Simulation summary

1. (H5O2)2(SeO4) (P-421c, #114): r²SCAN+rVV10 energy separation ΔE to the next valence band 0.00 eV
2. MgCuAgGa (F-43m, #216): DFT (r2SCAN) shortest Cu–Ga bond length 2.72 angstrom, shortest Mg–Ag bond length 2.72 angstrom
3. PdSbO4 (Cmmm, #65): DFT (r2SCAN) maximum spin moment within an atomic sphere 0.49 μB
4. CuAlOSe (P4/nmm, #129): DFT (r2SCAN) ρ 5.68 g/cm³
5. AgCrHfS4 (P2/m): r²SCAN shifted to the HSE06 gap n∞ 2.90, ε∞ 8.43, real part of the complex refractive index at 589 nm 3.55, zero-frequency electronic birefringence Δn(0) 0.189, birefringence at 589 nm 0.540, direct absorption onset at α = 1 μm⁻¹ 1.85 eV
6. Ca3Mg2Sb4 (C2/m, #12): r²SCAN+rVV10 lightness (L*) 68, CIELAB a* (+ red, − green) -1, colour coordinate b* -6, C* (CIELAB color) 6
7. MnAm2SbO7 (Imma, #74): r²SCAN+U Mn-projected spin moment magnitude from a calculation with spin-orbit coupling 3.74 μB, Am-projected spin moment magnitude from a calculation with spin-orbit coupling 5.09 μB, net spin moment μS from a spin-orbit calculation 15.69 μB per formula unit
8. Zr6Pd2O (P21/c, #14): DFT (r2SCAN) ρλ product along the least favorable axis 53.8 ×10⁻¹⁶ Ω m²
9. ordered Hf0.5Zr2.5Zn2 (P4/mmm, #123): DFT (r2SCAN) average volume per atom 19.3 Å³ per atom
10. NiGaSb (F-43m, #216): DFT (r2SCAN) interband imaginary permittivity ε″ at 0.5 eV 18, interband imaginary permittivity ε″ at 0.75 eV 15, interband imaginary permittivity ε″ at 1 eV 15, interband imaginary permittivity ε″ at 1.25 eV 16, interband imaginary permittivity ε″ at 1.5 eV 16, interband imaginary permittivity ε″ at 2 eV 33
11. Co3Ge2Si (P1): DFT (r2SCAN) shortest Co–Si bond length 2.30 angstrom, shortest Co–Ge bond length 2.33 angstrom
12. Ag3Al (R3): DFT (r2SCAN) enthalpy of formation -0.06 eV/atom